DFT results

hydroxylated (-111) surface of monoclinic HfO₂ with 2.3 terminal and 2.3 bridging OH groups per nm², F atom (bonded to Hf of the surface; accepting an H bond from O) of reacted XeF2 (split into Xe (on Hf) and 2 × F (on Hf)), coverage 0.76 per nm² by PBEsol ΔSCF on r2SCAN+rVV10 geometries (remark: its lab check passed, but had no case like this; other products may be lower) → F 1s binding energy (referenced to the vacuum level of the adsorbate-free surface, calibrated to one measured line) 689.75 eV
AlN(0001) slab with a mixed top termination of 75% Al–NH₂ and 25% Al–NH₃, F atom (in C5HF6O2, which has no bond to the surface; bonded to C; one of 6 alike) of reacted hexafluoroacetylacetone (enol) (split into C5HF6O2 (with no bond to the surface) and H (on N)), coverage 1.00 per nm² by r2SCAN ΔSCF on r2SCAN+rVV10 geometries (remark: its lab check passed, but had no case like this; the slab has an unscreened polarization field; the slab's own field lowers the top's lines by roughly 0.55 eV against the substrate's; other products may be lower) → F 1s binding energy (referenced to the vacuum level of the adsorbate-free surface, calibrated to one measured line) 691.86 eV
hydroxylated α-Al2O3(0001), with 15.3 bridging OH per nm², F atom (bonded to W) of intact adsorbed WF6, coverage 0.73 per nm² by r2SCAN ΔSCF on r2SCAN+rVV10 geometries (remark: its lab check passed, but had no case like this; a bond of the surface opens; less sure, as electrons probably drifted into a level that the hole pulls down) → F 1s binding energy (referenced to the vacuum level of the adsorbate-free surface, calibrated to one measured line) 690.00 eV
clean Ru(0001), F atom (in F5W; bonded to W, and to Ru of the surface; F-W 2.04 Å, F-surface Ru 2.27 Å; one of 2 alike) of the adsorbed product of the step WF6 → WF5* + F*, coverage 0.99 per nm² by PBEsol ΔSCF on r2SCAN+rVV10 geometries (remark: its lab check passed, but had no case like this; the product may have lower forms) → binding energy E_b of the fluorine 1s level with respect to the Fermi energy after calibration to one experimental line 683.72 eV
clean Ir(111), F atom (bonded to Ir of the surface; one of 2 alike) of the adsorbed product of the step WF5* → WF4* + F* (earlier: WF6 dissociates at its bond to F), coverage 0.98 per nm² by r2SCAN ΔSCF on r2SCAN+rVV10 geometries (remark: its lab check passed, but had no case like this; the product may have lower forms) → binding energy E_b of the fluorine 1s level with respect to the Fermi energy after calibration to one experimental line 681.68 eV
dimerized Si(100) (2×1) with a monolayer of H, one on each dimer atom, F atom (bonded to Si of the surface; one of 3 alike) of reacted ClF3 (split into Cl (on Si) and 3 × F (on Si)), coverage 0.85 per nm² by HSE06 ΔSCF on r2SCAN+rVV10 geometries (remark: other products may be lower) → F 1s binding energy (referenced to the vacuum level of the adsorbate-free surface, calibrated to one measured line) 690.59 eV
a-SiO₂ with OH coverage of 4.1 nm⁻², F atom (in a molecule with no bond to the surface; bonded to C; F-C 1.36 Å; one of 2 alike) of intact adsorbed hexafluorobutadiene, coverage 0.69 per nm² by HSE06 ΔSCF on r2SCAN+rVV10 geometries (remark: its lab check passed, but had no case like this; one small patch, and a learned potential made the glass; the surface is metastable, as it has a lower form) → F 1s binding energy (referenced to the vacuum level of the adsorbate-free surface, calibrated to one measured line) 693.09 eV
a-InGaZnO₄ with OH coverage of 6.9 nm⁻², F atom (in F5W; bonded to W; accepting an H bond from O; one of 4 alike) of the adsorbed product of the step O-H* + WF6 → O-WF5* + HF, coverage 0.86 per nm² by PBEsol ΔSCF on r2SCAN+rVV10 geometries (remark: its lab check passed, but had no case like this; one small patch, and a learned potential made the glass; the surface is metastable, as it has a lower form; the product may have lower forms) → F 1s binding energy (referenced to the vacuum level of the adsorbate-free surface, calibrated to one measured line) 689.86 eV
clean (110) surface of NiAl, F atom (bonded to Al of the surface; one of 2 alike) of reacted ClF3 (split into Cl (on Al and Ni) and 3 × F (on Al)), coverage 1.08 per nm² by r2SCAN ΔSCF on r2SCAN+rVV10 geometries (remark: its lab check passed, but had no case like this; other products may be lower) → binding energy E_b of the fluorine 1s level with respect to the Fermi energy after calibration to one experimental line 683.27 eV
β-Si₃N₄(0001) (6.0 NH₂/nm², 6.0 NH/nm²), F atom (bonded to Ti; one of 2 alike) of intact adsorbed TiF4, coverage 0.67 per nm² by r2SCAN ΔSCF on r2SCAN+rVV10 geometries (remark: its lab check passed, but had no case like this) → F 1s binding energy (referenced to the vacuum level of the adsorbate-free surface, calibrated to one measured line) 688.76 eV
clean NiSi(010) surface (indexed in Pnma with b as the shortest axis), F atom (bonded to Mo; 4.3 Å above the adsorbate-free surface's top heavy atom; one of 2 alike) of intact adsorbed MoF6, coverage 0.89 per nm² by PBEsol ΔSCF on r2SCAN+rVV10 geometries (remark: its lab check passed, but had no case like this; the thin slab distorts; the surface is metastable, as it has a lower form; partly dissociated, with a bond stretched by over 18%; at best metastable, as a reacted form is lower; a charge-transfer final state, so the main line may lie higher) → binding energy E_b of the fluorine 1s level with respect to the Fermi energy after calibration to one experimental line 684.10 eV